Calculated properties

At the r2SCAN+rVV10 on rescaled r2SCAN geometries level, carbon at an interstitial site (C_i) in MoN (Pnma) (C on the N site with the host atom pushed off it, p(CH4) = p(H2) = 1 bar, assuming no compound formation) (remark: not checked against measurements; the defect's cell may have distorted, which slightly raises its energy) shows a common logarithm of the equilibrium C-to-host atom ratio in solid solution at 100 °C of -51.6, a common logarithm of the equilibrium C-to-host atom ratio in solid solution at 400 °C of -26.2 and a common logarithm of the equilibrium C-to-host atom ratio in solid solution at 800 °C of -14.1. According to DFT (r2SCAN), carbon at an interstitial site (C_i) in HfB2 (P6/mmm) (p(CH4) = p(H2) = 1 bar, assuming no compound formation) (remark: not checked against measurements) has a common logarithm of the equilibrium C-to-host atom ratio in solid solution at 100 °C of -79.6, a common logarithm of the equilibrium C-to-host atom ratio in solid solution at 400 °C of -41.8 and a common logarithm of the equilibrium C-to-host atom ratio in solid solution at 800 °C of -24.1.